- V2WB6 in P6/mmm, no. 191, (10-10) facet, 18.1 Å film: DFT-r2SCAN surface energy 2.59 J/m2
- KAuCl2 in P6_3/mmc, no. 194, (11-20) facet, 5.0 Å film: MS1 (remark: doubtful: it includes the strain energy of another functional's geometry) surface energy 0.09 J/m2
- PtAu4Ag in Cmc2_1, no. 36, (010) facet, 14.8 Å film: DFT-HSE06 (remark: doubtful: it includes the strain energy of another functional's geometry) surface energy 0.97 J/m2
- Ca2RuH6 in Fm-3m, no. 225, (111) facet, 4.1 Å film: r2SCAN+D3(BJ)-ATM surface energy 0.71 J/m2
- Ga2AlAs3 in Cc, no. 9, (010) facet, 6.9 Å film: r2SCAN+D3(BJ)+SOC (remark: doubtful: it includes the strain energy of another functional's geometry) surface energy 0.78 J/m2
- SrOs2O6 in P-31m, no. 162, (10-11) facet, 10.2 Å film: DFT (LDA) (remark: doubtful: it includes the strain energy of another functional's geometry) surface energy 1.07 J/m2
- ordered SrZnGe0.5Sn0.5 in P-6m2, no. 187, (11-20) facet, 8.9 Å film: r2SCAN+rVV10 surface energy 1.02 J/m2
- Fe3Ga2 in R-3m, no. 166, (10-11) facet, 12.5 Å film: DFT-r2SCAN surface energy 1.63 J/m2
- AgSn2Bi in P2_1/m, no. 11, (100) facet, 7.9 Å film: WC (remark: doubtful: it includes the strain energy of another functional's geometry) surface energy 0.46 J/m2
- Y5Sc4In4 in I4/m, no. 87, (101) facet, 8.8 Å film: DFT (LDA) (remark: doubtful: it includes the strain energy of another functional's geometry) surface energy 1.31 J/m2
- Sc5Ru4Ga in P4/mmm, no. 123, (110) facet, 9.1 Å film: r2SCAN+rVV10 surface energy 2.16 J/m2
- YAl in Pm-3m, no. 221, (110) facet, 12.6 Å film: r2SCAN+rVV10 surface energy 1.31 J/m2
- LaPdCuGa in R3m, no. 160, (11-20) facet, 6.5 Å film: HSE12s (remark: doubtful: it includes the strain energy of another functional's geometry) surface energy 1.09 J/m2
- V4WRu in P4/mmm, no. 123, (101) facet, 11.3 Å film: PET-OMat-S (machine-learned potential) surface energy 2.93 J/m2
- NbMo8 in I4/mmm, no. 139, (110) facet, 20.0 Å film: DFT-PBEsol surface energy 3.16 J/m2
- RbKAuAs in Ama2, no. 40, (110) facet, 9.7 Å film: PET-OMat-S+D3(BJ) (machine-learned potential) surface energy 0.58 J/m2